Computed values

| formula | space group | system | functional | result |
|---|---|---|---|---|
| Hf2PbB | P63/mmc | - | r²SCAN | calculated E<sub>gap</sub> 0.00 eV |
| CaMg6Hf(BO3)6 | R-3 | interstitial O | r²SCAN | binding energy of a single interstitial O atom -0.75 eV; lattice volume expansion due to a single oxygen interstitial -6.0 Å³; change in the cell's net magnetic moment due to a single oxygen interstitial 0.00 Bohr magnetons |